Task: estimate the r²SCAN+rVV10 result for cubic Lu2Ti2O7(100)/polar orthorhombic ZrO2(100).
Answer: work of separation 2.05 J/m², shortest distance across 1.99 Å and interface dipole -0.18 eV

Task: estimate the r²SCAN+rVV10 result for post-perovskite CaPtO3(110)/monoclinic ScNbO4(110).
Answer: work of separation 2.76 J/m², shortest distance across 1.97 Å and interface dipole 0.10 eV

Task: estimate the r2SCAN result for Al in place of Si at the interface of C54-TiSi2(010) on Si(001) (1.35×10¹⁴ per cm²) (remark: the contact is strongly strained; the reference site may not be converged; an idealized interface; this method failed its lab check).
Answer: segregation energy (from the interior of Si) -1.66 eV, segregation energy (from the interior of C54-TiSi2) -0.83 eV and partition energy (inside C54-TiSi2 less inside Si) -0.83 eV

Task: estimate the r²SCAN+rVV10 result for hexagonal C(0001)/orthorhombic Y3GaO6(110).
Answer: shortest distance across 2.85 Å and interface dipole -0.37 eV

Q: What does r²SCAN+rVV10 give for Sb(0001) deposited on caesium chloride-type RuSi(110)?
A: The work of separation is 1.14 J/m², the work of adhesion (at most twice the metal's surface energy) is 0.60 J/m², the contact angle is 0 degrees and the spacing is 2.48 Å.

Task: estimate the r²SCAN+rVV10 result for R-3 BaSnF6(10-10) on P21 HfZrO4(001) [ferroelectric hafnia (100)].
Answer: work of separation 1.34 J/m², shortest distance across 1.99 Å and interface dipole -0.84 eV

Q: What does r²SCAN+rVV10 with HSE06 band edges give for a tetragonal Mo2N(001) contact on trigonal Ge2As2Te5(0001) (remark: this method failed a lab check: a barrier's change between two metals on one substrate)?
A: The electron barrier is -0.04 eV and the hole barrier is 0.49 eV.

Task: estimate the r²SCAN+rVV10 result for hexagonal Ta5N6(0001)/cubic Ca(111).
Answer: work of separation 2.31 J/m², shortest distance across 2.33 Å and contact potential 0.84 eV

Q: What does r²SCAN+rVV10 give for cubic NiAl(111)/orthorhombic Sr2Si(100) (remark: this method failed a lab check: work of separation)?
A: The work of separation is 1.90 J/m².

Task: estimate the r²SCAN+rVV10 with HSE06 band edges result for monoclinic ZnV2O6(10-1) on a monoclinic CaTiSiO5(100) substrate.
Answer: valence offset (film less substrate) 0.13 eV and conduction offset (film less substrate) -1.03 eV

Q: What does r²SCAN+rVV10 give for Pm-3n Mo3Si(100) on I4/mcm Nb5Ge3(110)?
A: The work of separation is 4.69 J/m², the shortest distance across is 2.52 Å and the contact potential is 0.25 eV.

Q: What does r²SCAN+rVV10 with HSE06 band edges give for Pm-3m RuAl(100) on R-3m AgInO2(01-12) (remark: this method failed a lab check: a barrier's change between two metals on one substrate)?
A: The electron barrier is 0.04 eV and the hole barrier is 1.58 eV.